crystal, system, theory, remark, isotropic ¹⁷⁷Hf hyperfine coupling a [MHz], axial ¹⁷⁷Hf hyperfine coupling b (A∥ = a + 2b) [MHz]
m-hafnia, "Ca–C defect pair (CaHf–CO), charge -1, spin 1/2, on the O site with 3 Hf at a mean 2.08 Å, about C1 symmetry, nucleus: Hf with 6 O at 2.03 to 2.28 Å and 1 C at 2.22 Å, 2.22 Å from the atom with the most spin", r²SCAN on HSE06 geometries, the isotropic part lacks core polarization, -26.0, 1.22